PBEsol on HSE06 geometries predicts that zinc-site aluminum complexed with a zinc vacancy (AlZn–VZn) in ZnO (charge +1, spin 1, about Cs symmetry, nucleus: Zn with 4 O at 1.94 to 2.00 Å, 2.0 Å from the atom with the most spin, mean of 2 alike, the lower in isotropic coupling's size of 2 such) (remark: the isotropic part lacks core polarization) has an isotropic hyperfine coupling constant of ⁶⁷Zn of -7.84 MHz and a Zn-67 anisotropic HFCC A<sub>dip</sub> (A∥ = A<sub>iso</sub> + 2A_dip) of -1.03 MHz.